Compound  Space group  Case  Functional  Remark  Result
trigonal MgZn2SeTe2  No. 156  -  DFT (r2SCAN)  -  electron band mass 0.14 m_0
MnTe2  C2/m  -  rev-vdW-DF2  -  net magnetization 0.95 μB/atom
C6H6Se6  P21/c  -  r2SCAN+D3(BJ)  -  E_f 0.18 eV per atom
tetragonal V2Cu5Pd  No. 115  -  mBEEF  -  theoretical bandgap energy 0.00 eV
rhombohedral CrSb2Se6  No. 146  -  hybrid DFT (HSE06)  -  theoretical bandgap energy 0.00 eV
rhombohedral BaPd4O8  No. 166  -  DFT-PBEsol  without LO-TO splitting  highest-frequency Γ mode without LO–TO splitting 525 cm⁻¹
tetragonal CaIn2Po4  No. 97  -  TASK  -  electron band mass 0.19 m_0
trigonal HfW4Si3C8  No. 156  +3% (0001) biaxial strain, out-of-plane dimension fixed  hybrid DFT (HSE06)  -  theoretical bandgap energy 0.00 eV